O interstitial in a TiN(001)/amorphous Ta2O5/TiN(001) stack with 5.2 additional O per nm², interface 1, 2.3 Å on the electrode side, density per area 8.6×10¹³ cm⁻² / LAK (remark: one site in one model; the defect moves or rebonds away from this site; includes a wider rearrangement of the stack; not checked against measurements) / formation energy at the electrode's Fermi level (against O2 molecules) 0.35 eV
N on O's site in a stack of amorphous SiO2 between Mo(110) electrodes with 1.8 more O per nm², 4.7 Å from the electrode's outer plane at interface 1, in the amorphous SiO2, at a site bonded to 2 Si, 8.9×10¹³ per cm² / r2SCAN meta-GGA (remark: one site in one model; includes a wider rearrangement of the stack; not checked against measurements) / formation energy at the electrode's Fermi level (against N2 molecules and O2 molecules) 4.00 eV
O on N's site in a stack of monoclinic HfO2(010) between TiN(001) electrodes with 7.5 more O per nm², located in the electrode at a distance of 4.4 Å from interface #1, CN = 6 (Ti), areal concentration 9.4×10¹³ cm⁻² / DFT (PBEsol) (remark: one site in one model; not checked against measurements) / formation energy at the electrode's Fermi level (against O2 molecules and N2 molecules) -2.01 eV
one Mg atom replacing Hf in the TiN(111)/o-Hf0.5Zr0.5O2/TiN(111) structure with 5.6 added O per nm², z = 3.0 Å from the electrode's outer plane, interface 1, 7 O coordination, 6.3×10¹³ cm⁻² / LAK (remark: one site in one model; not checked against measurements) / formation energy at the electrode's Fermi level (against hcp Mg and hcp Hf) -0.79 eV
N_i in an amorphous-SiO2 stack bounded by Ru(0001) electrodes, with 1.1 more O atoms per nm², 1.0 Å from the outermost electrode layer at interface 1, areal density 10.5×10¹³ cm⁻² / LAK (remark: one site in one model; not checked against measurements) / formation energy at the electrode's Fermi level (against N2 molecules) -1.16 eV
V_O defect in a stack of a-HfO2 sandwiched between TaN(001) electrodes, with added O at an areal density of 4.8 nm⁻², site coordinated to 2 Hf and 1 Ta, 2.0 Å from the electrode's surface plane at interface 2, 8.0×10¹³ cm⁻² / HSE06 hybrid DFT (remark: one site in one model; the defect moves or rebonds away from this site; not checked against measurements) / formation energy at the electrode's Fermi level (against O2 molecules) 4.77 eV / scavenging energy to move this site's O into the electrode (negative if favourable) (in a vacancy of N that the electrode already has) 3.22 eV / energy to move this site's O to the nearer interface (negative if favourable) 2.23 eV
W vacancy in a stack of monoclinic HfO2(010) between W(110) electrodes, at interface 1 in the electrode's terminating plane, bound to 2 O + 8 W, defect density 9.4×10¹³ per cm² / HSE06 hybrid DFT (remark: one site in one model; a hybrid's energy for a metal is a doubtful reference; not checked against measurements) / formation energy at the electrode's Fermi level (against bcc W) 0.76 eV
C on O's site in a stack of amorphous Al2O3 between TiN(001) electrodes with 5.2 more O per nm², site coordinated to 2 Al and 1 Ti, 2.0 Å from the electrode's surface plane at interface 1, 8.6×10¹³ cm⁻² / LAK (remark: one site in one model; not checked against measurements) / formation energy at the electrode's Fermi level (against graphite and O2 molecules) 7.89 eV
interstitial F in a stack of amorphous SiO2 between W(110) electrodes with 1.8 more O per nm², 1.6 Å from the electrode's outer plane at interface 1, 8.8×10¹³ per cm² / DFT (PBEsol) (remark: one site in one model; not checked against measurements) / formation energy at the electrode's Fermi level (against F2 molecules) -3.79 eV
O-vacancy defect in a sandwich of Mo(110), amorphous Al2O3 and Mo(110), site in the amorphous Al2O3 film with 2 Al bonds, 5.4 Å from the electrode's outermost plane at interface 1, 8.9×10¹³ cm⁻² / LAK (remark: one site in one model; includes a wider rearrangement of the stack; not checked against measurements) / formation energy at the electrode's Fermi level (against O2 molecules) 4.94 eV / scavenging energy to move this site's O into the electrode (negative if favourable) (between the electrode's inner atoms) 4.26 eV / energy to move this site's O to the nearer interface (negative if favourable) 0.55 eV
interstitial H in a stack of orthorhombic Hf0.5Zr0.5O2 between W(001) electrodes with 6.0 more O per nm², at an areal concentration of 7.5 × 10¹³ cm⁻² in the electrode's outer atomic plane at interface 1 / r2SCAN meta-GGA (remark: one site in one model; not checked against measurements) / formation energy at the electrode's Fermi level (against H2 molecules) -0.31 eV
Ti vacancy in a stack of amorphous HfO2 and amorphous SiO2 between TiN(001) electrodes with 1.7 more O per nm², in the electrode's outer plane at interface 1 (with the amorphous HfO2), at a site bonded to 5 N + 1 O, 8.6×10¹³ per cm² / DFT (PBEsol) (remark: one site in one model; not checked against measurements) / formation energy at the electrode's Fermi level (against hcp Ti) 4.35 eV
C on the O site of an amorphous HfO2 film stacked between Ru(0001) electrodes, site coordinated to 3 Hf and 1 Ru, 1.3 Å from the electrode's surface plane at interface 1, 10.5×10¹³ cm⁻² / r2SCAN meta-GGA (remark: one site in one model; the defect moves or rebonds away from this site; includes another atom's leaving its site; includes a wider rearrangement of the stack; not checked against measurements) / formation energy at the electrode's Fermi level (against graphite and O2 molecules) 3.75 eV
interstitial O in a stack of monoclinic HfO2(001) between TaC(001) electrodes, 2.1 Å from the electrode's outer plane at interface 2, 7.5×10¹³ per cm² / DFT (PBEsol) (remark: one site in one model; not checked against measurements) / formation energy at the electrode's Fermi level (against O2 molecules) -4.57 eV
interstitial O in a stack of amorphous ZrO2 between Pt(111) electrodes, 3.7 Å inside the electrode from interface 1, 9.9×10¹³ per cm² / r2SCAN meta-GGA (remark: one site in one model; not checked against measurements) / formation energy at the electrode's Fermi level (against O2 molecules) 0.91 eV
oxygen vacancy in an O-rich Mo(110)/m-HfO2(010)/Mo(110) stack (5.6 additional O per nm²), 4-fold Hf-coordinated site in m-HfO2, 4.4 Å from the electrode's outermost plane at interface 1, 9.4×10¹³ cm⁻² / r2SCAN meta-GGA (remark: one site in one model; not checked against measurements) / formation energy at the electrode's Fermi level (against O2 molecules) 6.60 eV / scavenging energy to move this site's O into the electrode (negative if favourable) (between the electrode's inner atoms) 5.75 eV / energy to move this site's O to the nearer interface (negative if favourable) 2.70 eV